First-principles data

Calculations on gaseous WOCl4(py)⁻ (doublet, anion of: tetrachlorooxo(pyridine)tungsten) with ωB97X-D3(BJ) yield a Hirshfeld charge on the W atom of 0.47 e, a Hirshfeld charge on the O atom of -0.32 e, a Hirshfeld charge on each Cl atom of -0.29 e, a Hirshfeld charge on the pyridine ligand of 0.01 e, a Hirshfeld spin population on the W atom of 0.82 and a Hirshfeld spin population on the O atom of -0.04.